DFT results

We ran DFT-LDA on rutile-structured TiO2 with Ti-site co-substitution of 2 In and 1 W per 16-f.u. supercell (lowest in energy of the arrangements tried, relaxed to σ_ij = 0, P1 space group, indexed on the ideal rutile cell with a ≤ b) (remark: the same calculation in r2SCAN+rVV10 missed its lab check; the rutile cell can't hold a distortion that may lower it; undoped rutile TiO2 comes out much too soft) and found that its soft-mode frequency along the a axis is 143 1/cm, its soft TO mode frequency for E ∥ b is 129 1/cm, its soft-mode wavenumber along c is 77 1/cm, its relative contribution of the soft mode to the lattice dielectric constant along a is 0.25, its fraction of the b-axis ionic permittivity due to the soft mode is 0.13 and its c-axis soft-mode contribution normalized to the c-axis ionic dielectric constant is 0.22. We ran HSE06 ΔSCF on r2SCAN+rVV10 geometries on a C atom (in C6H14O3V; bonded to 3 H and C; one of 4 alike) of the adsorbed product of the step N-H* + VO(OiPr)3 → N-VO(OiPr)2* + iPrOH on β-Si3N4 (0001) facet functionalized with NH2 at 6.0/nm² and NH at 6.0/nm² (coverage 0.67 × 10¹⁴ cm⁻²) (remark: its lab check passed, but had no case like this; the product may have lower forms) and found that its E_B(C 1s) (adsorbate-free surface E_vac = 0, calibrated to one experimental line) is 289.26 eV. We ran ωB97X-D3(BJ) on gaseous PtHMe(cod)⁺ (doublet, cation of: (1,5-cyclooctadiene)hydrido(methyl)platinum) and found that its Pt(center)–H(ligand) distance is 1.562 Å, its min. Pt-C distance (centre to ligand) is 2.078 Å, its longest centre–ligand distance r_max(Pt–C) is 2.364 Å, its C-Pt-H bond angle is 70 °, its C-Pt-cod angle is 158 degrees and its H-Pt-cod angle is 132 degrees. When the gas-phase protolysis WH2Cp2 + CH3SH → WH(CH3S)Cp2 + H2 is calculated with ωB97M-V//ωB97X-D3(BJ) (remark: this method missed its lab check on transition metals' reaction enthalpies), the enthalpy change of the reaction at 298 K is -26.3 kJ mol⁻¹, the ΔG_rxn (100 °C, 1 bar) is -6.2 kJ mol⁻¹, the ΔG_rxn (200 °C, 1 bar) is -1.0 kJ mol⁻¹, the ΔG_rxn (300 °C, 1 bar) is 4.0 kJ mol⁻¹ and the ΔG_rxn (400 °C, 1 bar) is 8.8 kJ mol⁻¹. When the reaction Al(PEt3)* + 3 F* → Al vacancy + AlF3(PEt3)(g) at a top Al atom (originally bonded to 3 F and 3 O) on α-Al2O3(0001) slab with a fluorinated surface holding 10.2 F per nm² (reconstructed surface, 1.37 nm² cell) is calculated with rev-vdW-DF2//r2SCAN+rVV10 (remark: not checked against measurements; the surface has many rebuilt forms, and lower ones may exist), the desorption energy of the volatile etch product is 4.54 eV. We ran rev-vdW-DF2 on one substitutional scandium atom on the molybdenum sublattice 4.6 Å below the hexagonal MoSi2(10-11) surface terminated by silicon and found that its h_Sc above the clean-surface top atomic plane is -4.52 Å, its Sc displacement from the ideal lattice site is 0.05 Å, its shortest Sc–Si distance is 2.58 Å, its shortest Sc–Mo distance is 3.14 Å, its Bader net atomic charge Q(Sc) is 1.21 e and its largest atomic displacement in the host lattice is 0.08 Å. When wurtzite GaN with Mg on 8.33% of the cation sites and Hf on 8.33% of the cation sites ((0001) film at +2% biaxial strain, one quasi-random Ga40Mg4Hf4N48 cell, uniform polarization reversal through the layered hexagonal structure) is calculated with r2SCAN+rVV10 (remark: not checked against measurements), the polarization reversal barrier is 342.7 meV per formula unit, the energy of the polarization-reversed state with respect to the starting state, for a fixed dopant arrangement is 2.1 meV per formula unit and the spontaneous polarization P_s (half the switched charge along c) is 118.0 μC/cm2. When a metal with a share of the trapped electrons at an O vacancy holding one H (charge -1; with two electrons trapped on metals) in gallium zinc oxide (amorphous, 1 Ga per 5 Zn) is calculated with HSE06 ΔSCF on r2SCAN geometries (remark: not checked against measurements; a learned potential made the glass; some sites may ionize in a larger cell; some sites aren't minima in HSE06; most sites are probably less stable than at charge +1), the 1σ of the Zn 2p CLS (N = 31 sites with Zn as that atom) is 0.35 eV. When vacancy-assisted Ca migration in trimolybdenum silicide (space group Pm-3n) (on the Mo sublattice, in a pair with one Mo vacancy) is calculated with DFT (r2SCAN), the Q_Bader(Ca), lowest-energy state is 1.22 e, the Ca magnetic moment in the lowest-energy configuration is 0 μB, the ΔV_rel (ground state) is 1.9 Å^3, the d_min(Ca-Si) in the lowest-energy configuration is 2.68 Å and the d_min(Ca-Mo) in the lowest-energy configuration is 2.92 Å. When the (C_P + C_P) complex in ZB indium phosphide (energetically preferred configuration in each charge state) is calculated with hybrid DFT (HSE06) (remark: the pair may not be bound), the V_rel (q = -2, E_F = VBM) is -43.4 Å^3, the Ω_rel for q = -2 with E_F at the conduction-band minimum is -71.8 Å^3, the minimum dE_f/dε over defect orientations for biaxial tensile strain in the (001) plane, q = -2, E_F at the VBM is 169 meV/%, the largest (most positive) strain derivative of the formation energy among defect orientations, (001) biaxial tension, charge state -2, Fermi level at the valence band maximum is 185 meV/%, the lowest slope of formation energy vs. tensile strain among defect orientations, uniaxial stress along [110], charge -2, Fermi level at the valence band maximum is 83 meV/% and the maximum strain derivative of the defect formation energy over orientations, uniaxial tension along [110], charge state -2, Fermi level at the VBM is 100 meV/%. We ran RPBE on a single Os adatom on bare TaC(100) (remark: the same calculation in r2SCAN+rVV10 missed its lab check on metal adatoms) and found that its energy of adsorption from the free atom (negative for stable adsorption) is -4.745 eV. When CoH on the mixed cobalt/silicon-terminated CoSi2 (110) surface is calculated with r2SCAN+rVV10//rev-vdW-DF2 (remark: the same calculation in rev-vdW-DF2 missed its lab check), the formation energy referenced to solid cobalt and H2 gas is -1.30 eV. We ran HSE06 ΔSCF on r2SCAN+rVV10 geometries on a Cl atom (bonded to Mo; accepting 2 H bonds from O; one of 5 alike) of intact adsorbed MoCl5 on amorphous SiO2 with 4.1 OH per nm² (coverage 0.69 per nm²) (remark: its lab check passed, but had no case like this; one small patch, and a learned potential made the glass; the surface is metastable, as it has a lower form) and found that its E_B(Cl 2p3/2) (adsorbate-free surface E_vac = 0, calibrated to one experimental line) is 204.94 eV. When an interstitial nitrogen impurity just beneath the (0001) face of titanium (most stable subsurface site at depths of 2.15 to 4.3 Å, 1.9 N per nm²) is calculated with rev-vdW-DF2 (remark: magnetic, but relaxed without spin), the largest atomic displacement in the host lattice is 0.10 Å and the lattice distortion energy of the host is 0.07 eV. When a suspended (110)-oriented film, 1.14 nm in thickness, of copper (space group Fm-3m) (9-atomic-layer slab, ordered N adsorption on the top side at a coverage of 5.5 × 10¹⁴ atoms/cm²) is calculated with DFT (r2SCAN) (remark: the adsorbed layer is unstable against desorbing as molecules), the relaxed interlayer distance between layers 1 and 2 from the top is 1.241 Å, the relaxed interlayer distance between layers 2 and 3 from the top is 1.331 Å and the relaxed interlayer distance between layers 3 and 4 from the top is 1.249 Å. When vacancy-assisted Y migration in iridium oxide (space group P42/mnm) (on the Ir sublattice, in a pair with one Ir vacancy) is calculated with PBEsol on r2SCAN geometries (remark: not checked against measurements; a structure wasn't relaxed in its final electronic state), the vacancy–solute binding energy, positive for attraction is 0.37 eV. We ran rev-vdW-DF2 on the reaction Si3H8* → SiH3SiHSiH3* + H* on Si-terminated C54-TiSi2(111) precovered with 10.3 CH3 per nm² (1.36 nm² cell) (remark: the layer has a lower arrangement that the search missed; the surface itself rearranges; the layer rearranges into a lower form than its reference; may include a further rebuilding of the surface; the barrier may be too low, as DFT didn't follow the whole path) and found that its Si-H bond length in the transition state (breaking bond) is 2.38 Å, its imaginary frequency of the transition state (magnitude, rigid slab) is 523 1/cm, its q_ads(TS), net Bader charge is -0.77 e and its zero-point energy correction to the forward activation energy is -0.07 eV. When the aqueous equilibrium [Fe(C2O4)(H2O)4] + C2O4²⁻ ⇌ [Fe(C2O4)2(H2O)2]²⁻ + 2 H2O (ligand, in any protonation state: oxalate) is calculated with PBE0-D3(BJ)/SMD//B3LYP-D4 with no outer waters (remark: the same calculation in ωB97M-V/SMD missed its lab check; the method's mean absolute error on like measurements is 10.0 log units), the lg K for complex formation at 25 °C is 9.8. When the recoil ejection of Cl from the surface of initially bare cubic TaN(100), then modified (added Cl: 5.2 per nm²) (primary knock-on atom Cl in the topmost position, 1 Cl–Ta bond to the slab, directed along the normal toward vacuum, 0.77 nm² cell, 0 K) is calculated with DFT (r2SCAN), the pre-kick Cl-Ta surface-attachment bond length is 2.36 Å, the initial Bader charge of the Cl recoil atom is -0.60 e and the avg. Bader charge (bonded Ta neighbors, pre-kick) is 2.15 e. When a Zn atom (bonded to 4 O; 4.00 Å from the defect) at an O vacancy (charge +2; the missing O was bonded to 4 Zn; nearest metals Zn at 1.9 Å, Zn at 1.9 Å, Zn at 2.1 Å, Zn at 2.3 Å and Zn at 3.4 Å) in indium zinc oxide (amorphous, 1 In per 5 Zn) is calculated with DFT (r2SCAN) (remark: not checked against measurements; a learned potential made the glass; includes a lasting rearrangement of the glass; without the cell's charged background, about 0.2 eV higher per unit of positive charge; with the core hole its sign may differ), the initial-state Zn 1s core-level shift (CLS) from the mean Zn binding energy in the defect-free film is 0.19 eV and the initial-state Zn 1s core-level shift (CLS) from the same atom's binding energy in the pristine structure is 0.36 eV. We ran hybrid DFT (HSE06) on the point defect Hg_Ge in rutile germanium dioxide (space group P42/mnm) (charge -1, spin 1/2, about D2h symmetry, nucleus: Ge with 6 O at 1.86 to 1.91 Å, 5.77 Å from the atom with the most spin, mean of 2 alike) and found that its atomic spin population (Voronoi partitioning) is 0.000 electrons. We ran r2SCAN+rVV10 on initially bare amorphous-phase InGaZnO4 with 7.7 × 10¹⁴ S atoms/cm² incorporated in place of O (surface unit cell of 1.16 nm²) (remark: a rebuilt layer, which a real surface needn't reach; one patch of a glass that a learned potential made; the slab may be too thin) and found that its N_broken (back bonds, per cell) is 5. When the surface dissociation step Hf(NH3)F3* + * → Hf(NH3)F2* + F* on Hf/N-terminated HfN(100) is calculated with r2SCAN+rVV10//rev-vdW-DF2 (remark: the same calculation in rev-vdW-DF2 missed its lab check), the transition-state energy relative to the adsorbed reactant is 0.70 eV. When the reaction H2O* → OH* + H* on Mo(321) precovered with 6.3 I per nm² (1.11 nm² cell) is calculated with rev-vdW-DF2 (remark: not checked against measurements), the reaction energy with each species adsorbed separately is -1.18 eV.